First-principles data

reactant complex (RC) for MoOCl4 + B(OH)(OSiH3)2 → MoO(OB(OSiH3)2)Cl3 + HCl in the gas phase, singlet; second reactant: a molecular model of boron's hydroxyl; surface modeled: silica | ωB97X-D3(BJ) | ΔS(298 K, 1 bar) relative to separated reactants: -167.9 J/(mol K) | q_Hirshfeld (first reactant fragment): -0.04 e
the product complex of the gas-phase reaction CoCp2 + Si(OH)(NH2)3 → Co(OSi(NH2)3)Cp + CpH, doublet; second reactant: a molecular model of a silanol on nitride; surface modeled: silicon nitride | ωB97X-D3(BJ) | ΔS(298 K, 1 bar) relative to separated reactants: -166.0 J/(mol K) | internuclear distance R(Co–N) of the additional bond between the two reactant fragments: 1.99 Å | Mayer bond order for the additional inter-reactant Co-N bond: 0.54 | q_Hirshfeld (first reactant fragment): 0.09 e | net spin population on the first reactant fragment: 0.96
precomplex for the vapor-phase conversion of WF6 and Si(NH2)4 into W(NHSi(NH2)3)F5 and HF, singlet; second reactant: a molecular model of an amino group; surface modeled: silicon nitride | ωB97X-D3(BJ) | ΔS(298 K, 1 bar) relative to separated reactants: -155.7 J/(mol K) | q_Hirshfeld (first reactant fragment): -0.27 e
post-reaction complex for the gas-phase ligand metathesis MoOCl4 + Zn(C2H5)2 → MoO(C2H5)Cl3 + Zn(C2H5)Cl, singlet state | ωB97X-D3(BJ) (ωB97X-V for some structures) | ΔS(298 K, 1 bar) relative to separated reactants: -174.4 J/(mol K)